Calculated properties

crystal	space group	method	remark	result
BiCu<sub>2</sub>F<sub>8</sub>Rb	I422, tetragonal	HSE06 hybrid DFT	-	calculated smallest direct gap 4.93 eV; calculated band gap including spin-orbit coupling 4.61 eV
Sr2PtH6	Cmce	HSE06 hybrid DFT	-	calculated smallest direct gap 2.11 eV; calculated band gap including spin-orbit coupling 2.01 eV; calculated smallest direct gap including spin–orbit coupling (SOC) 2.06 eV
C<sub>15</sub>H<sub>18</sub>N<sub>2</sub>O<sub>2</sub>S	P-1, triclinic	HSE06 hybrid DFT	-	calculated smallest direct gap 3.97 eV; calculated band gap including spin-orbit coupling 3.95 eV
Cr<sub>2</sub>EuO<sub>8</sub>Rb	C2/m, monoclinic	HSE06 hybrid DFT	-	calculated smallest direct gap 3.37 eV
Mg<sub>4</sub>N<sub>12</sub>P<sub>6</sub>Te	I-43m, cubic	HSE06 hybrid DFT	-	calculated smallest direct gap 6.09 eV; calculated band gap including spin-orbit coupling 5.93 eV; calculated smallest direct gap including spin–orbit coupling (SOC) 5.93 eV
MgMn<sub>2</sub>Na<sub>3</sub>O<sub>6</sub>	P1, triclinic	HSE06 hybrid DFT	-	calculated smallest direct gap 2.60 eV
Ba<sub>2</sub>O<sub>5</sub>S	C2/m, monoclinic	GW (G0W0@r2SCAN)	-	calculated smallest direct gap 5.76 eV; renormalisation factor Z at the valence-band maximum 0.77; Z(CBM) 0.87; calculated band gap including spin-orbit coupling 5.73 eV; calculated smallest direct gap including spin–orbit coupling (SOC) 5.76 eV
Cl<sub>4</sub>PoRb<sub>2</sub>	I4/mmm, tetragonal	HSE06 hybrid DFT	-	calculated smallest direct gap 3.05 eV; calculated band gap including spin-orbit coupling 3.35 eV; calculated smallest direct gap including spin–orbit coupling (SOC) 3.43 eV
Co<sub>2</sub>O<sub>12</sub>S<sub>3</sub>	P-1, triclinic	HSE06 hybrid DFT	-	calculated smallest direct gap 2.59 eV
Cl<sub>6</sub>CrCuK	C2, monoclinic	HSE06 hybrid DFT	-	calculated smallest direct gap 2.86 eV
SrSiH6	R-3m	HSE06 hybrid DFT	-	calculated smallest direct gap 3.94 eV; calculated band gap including spin-orbit coupling 2.93 eV
EuF<sub>6</sub>K<sub>2</sub>	Immm, orthorhombic	HSE06 hybrid DFT	-	calculated smallest direct gap 1.12 eV
Na2CdPd2O6	C2/m	HSE06 hybrid DFT	-	calculated smallest direct gap 2.74 eV; calculated band gap including spin-orbit coupling 2.64 eV
InLiTe<sub>4</sub>Zn<sub>2</sub>	I-42m, tetragonal	HSE06 hybrid DFT	-	calculated smallest direct gap 2.26 eV; calculated band gap including spin-orbit coupling 1.95 eV; calculated smallest direct gap including spin–orbit coupling (SOC) 1.95 eV
NaRuO2F2	P21/c	r2SCAN meta-GGA	-	calculated smallest direct gap 0.80 eV
CoCsSe<sub>3</sub>Y	Cmcm, orthorhombic	HSE06 hybrid DFT	-	calculated smallest direct gap 2.35 eV
RbSe<sub>2</sub>Tb	R-3m, rhombohedral	HSE06 hybrid DFT	4f levels left out	calculated smallest direct gap 3.50 eV
BaGdN<sub>7</sub>Si<sub>4</sub>	P6<sub>3</sub>mc, hexagonal	HSE06 hybrid DFT	-	calculated smallest direct gap 4.23 eV
I<sub>6</sub>OSr<sub>4</sub>	P6<sub>3</sub>mc, hexagonal	HSE06 hybrid DFT	-	calculated smallest direct gap 4.78 eV; calculated band gap including spin-orbit coupling 4.57 eV; calculated smallest direct gap including spin–orbit coupling (SOC) 4.57 eV
CrF<sub>6</sub>Tl<sub>3</sub>	P2<sub>1</sub>/c, monoclinic	r2SCAN+U	-	calculated smallest direct gap 3.35 eV; calculated band gap including spin-orbit coupling 3.10 eV
Ba<sub>3</sub>CeCrS<sub>6</sub>	R-3c, rhombohedral	HSE06 hybrid DFT	-	calculated smallest direct gap 2.37 eV
C<sub>9</sub>H<sub>5</sub>NO<sub>3</sub>	Pbcn, orthorhombic	HSE06 hybrid DFT	-	calculated smallest direct gap 2.61 eV; calculated band gap including spin-orbit coupling 2.58 eV
YbThGe2O7	C2	HSE06 hybrid DFT	-	calculated smallest direct gap 0.91 eV; calculated band gap including spin-orbit coupling 0.39 eV; calculated smallest direct gap including spin–orbit coupling (SOC) 0.43 eV
Ca<sub>3</sub>Cl<sub>8</sub>Ga<sub>2</sub>	C2/m, monoclinic	HSE06 hybrid DFT	-	calculated smallest direct gap 5.04 eV; calculated band gap including spin-orbit coupling 4.96 eV